DFT results

- dissociation of adsorbed SiH4 into adsorbed SiH3 and H on F-precovered Rh(111) (11.9 F atoms per nm²), simulation cell of 1.01 nm² in the surface plane: rev-vdW-DF2 TS Si···H distance (bond cleavage) 2.08 Å, ν‡ (magnitude of the imaginary frequency, fixed slab) 305 cm⁻¹, net Bader charge on the adsorbate in the activated complex 0.72 e, E_ZPE(TS) − E_ZPE(IS) -0.04 eV
- Si2H6* → SiH3SiH2* + H* over Ni-terminated δ-Ni2Si(100) (axes b < a < c) in the presence of 13.4 Si per nm², simulation cell of 1.05 nm² in the surface plane: rev-vdW-DF2 (remark: the surface itself rearranges) TS Si···H distance (bond cleavage) 1.82 Å, ν‡ (magnitude of the imaginary frequency, fixed slab) 297 cm⁻¹, net Bader charge on the adsorbate in the activated complex -0.35 e, E_ZPE(TS) − E_ZPE(IS) -0.07 eV
- dissociation of adsorbed SiHF into adsorbed SiF and H on Ir(100): rev-vdW-DF2 (remark: the saddle is mainly another motion than the bond's breaking) TS Si···H distance (bond cleavage) 1.51 Å, ν‡ (magnitude of the imaginary frequency, fixed slab) 43 cm⁻¹, net Bader charge on the adsorbate in the activated complex 0.67 e, E_ZPE(TS) − E_ZPE(IS) -0.02 eV
- SiH2F2_ads → SiHF2_ads + H_ads on silicon-terminated Mo5Si3(110): rev-vdW-DF2 (remark: the barrier may be too low, as DFT didn't follow the whole path; it probably has a faster way to split) TS Si···H distance (bond cleavage) 2.00 Å, ν‡ (magnitude of the imaginary frequency, fixed slab) 25 cm⁻¹, net Bader charge on the adsorbate in the activated complex -0.54 e, E_ZPE(TS) − E_ZPE(IS) -0.04 eV
- the reaction SiHCl2* → SiCl2* + H* on Ni/Si-terminated NiSi(010) (axes b < a < c): rev-vdW-DF2 TS Si···H distance (bond cleavage) 2.17 Å, ν‡ (magnitude of the imaginary frequency, fixed slab) 292 cm⁻¹, net Bader charge on the adsorbate in the activated complex -0.78 e, E_ZPE(TS) − E_ZPE(IS) -0.06 eV
- Si2H6(ads) → SiH3SiH2(ads) + H(ads) on acetylacetonate-covered Mo(110) (2.3 ligands/nm²), 1.75 nm² cell, acac: acetylacetonate: rev-vdW-DF2 (remark: the layer has a lower arrangement that the search missed; further bonds break past the saddle) TS Si···H distance (bond cleavage) 2.02 Å, ν‡ (magnitude of the imaginary frequency, fixed slab) 414 cm⁻¹, net Bader charge on the adsorbate in the activated complex -0.74 e, E_ZPE(TS) − E_ZPE(IS) -0.05 eV
- the reaction SiH2Cl2* → SiHCl2* + H* on Si-terminated PtSi(011) (axes b < a < c) precovered with 17.7 Pt per nm², 1.58 nm² cell: rev-vdW-DF2 TS Si···H distance (bond cleavage) 1.56 Å, ν‡ (magnitude of the imaginary frequency, fixed slab) 73 cm⁻¹, net Bader charge on the adsorbate in the activated complex 0.09 e, E_ZPE(TS) − E_ZPE(IS) -0.02 eV
- SiH3N(CH3)2* → SiH2N(CH3)2* + H* on Co/Si-terminated CoSi(100) with 3.2 Me-amd per nm², 1.56 nm² cell, Me-amd: N,N'-dimethylacetamidinate: rev-vdW-DF2 (remark: the layer has a lower arrangement that the search missed) TS Si···H distance (bond cleavage) 2.50 Å, ν‡ (magnitude of the imaginary frequency, fixed slab) 463 cm⁻¹, net Bader charge on the adsorbate in the activated complex -0.27 e, E_ZPE(TS) − E_ZPE(IS) -0.07 eV
- H loss from Si3H8* to give SiH3SiH2SiH2* and H* on the Si-terminated (10-12) facet of NbSi2 already carrying 13.7 Si adatoms per nm², simulation cell of 1.53 nm² in the surface plane: rev-vdW-DF2 (remark: the layer has a lower arrangement that the search missed) TS Si···H distance (bond cleavage) 1.79 Å, ν‡ (magnitude of the imaginary frequency, fixed slab) 187 cm⁻¹, net Bader charge on the adsorbate in the activated complex -0.35 e, E_ZPE(TS) − E_ZPE(IS) -0.07 eV
- SiHCl3* → SiCl3* + H* on Si-terminated IrSi(011) (b < a < c) with 19.1 Ir nm⁻² preadsorbed, simulation cell of 1.57 nm² in the surface plane: rev-vdW-DF2 (remark: further bonds break past the saddle) TS Si···H distance (bond cleavage) 1.55 Å, ν‡ (magnitude of the imaginary frequency, fixed slab) 65 cm⁻¹, net Bader charge on the adsorbate in the activated complex 0.08 e, E_ZPE(TS) − E_ZPE(IS) -0.04 eV
- SiH3CH3* → SiH2CH3* + H* on Ru/Si-terminated CsCl-type RuSi(110) with 7.2 Cl/nm² preadsorbed, simulation cell of 0.97 nm² in the surface plane: rev-vdW-DF2 (remark: the surface itself rearranges; the layer rearranges into a higher form than its reference, and a lower one may exist) TS Si···H distance (bond cleavage) 3.19 Å, ν‡ (magnitude of the imaginary frequency, fixed slab) 647 cm⁻¹, net Bader charge on the adsorbate in the activated complex 0.19 e, E_ZPE(TS) − E_ZPE(IS) -0.07 eV
- the reaction Si3H8* → SiH3SiH2SiH2* + H* on Si-terminated tetragonal MoSi2(112) precovered with 6.5 Br per nm², 1.24 nm² cell: rev-vdW-DF2 (remark: the layer has a lower arrangement that the search missed; the surface itself rearranges; the layer rearranges into a higher form than its reference, and a lower one may exist) TS Si···H distance (bond cleavage) 1.81 Å, ν‡ (magnitude of the imaginary frequency, fixed slab) 672 cm⁻¹, net Bader charge on the adsorbate in the activated complex -0.17 e, E_ZPE(TS) − E_ZPE(IS) -0.07 eV